Crystal & Space group & Method & Result \\
\hline
Zr$_6$FeSb$_2$ & P-62m & r2SCAN meta-GGA & abs(m$_{spin}$) on Fe (SOC) 2.03 μB \\
C$_5$H$_8$N$_4$O & P2$_1$/c & r2SCAN+rVV10 shifted to the HSE06 gap & RI at 589 nm (along b) 1.59; RI at 589 nm (almost normal to the bc plane) 1.63; refractive index n for 589 nm light polarised at 5° to the c axis 1.91 \\
Mg2Pd & Fd-3m & r2SCAN meta-GGA & C$_{abs}$/V of a small sphere in water (400–700 nm) 22 μm²/μm³; C$_{abs}$/V of a small sphere in water (700–1350 nm) 3.1 μm²/μm³ \\
ZnNi$_2$AsO$_6$ & P1 & r2SCAN+U & 24 component of the elastic stiffness tensor in Voigt notation -13.0 GPa; 25 component of the elastic stiffness tensor in Voigt notation -3.0 GPa; 26 component of the elastic stiffness tensor in Voigt notation 1.9 GPa; 34 component of the elastic stiffness tensor in Voigt notation -5.6 GPa; 35 component of the elastic stiffness tensor in Voigt notation -2.9 GPa; 36 component of the elastic stiffness tensor in Voigt notation -3.8 GPa \\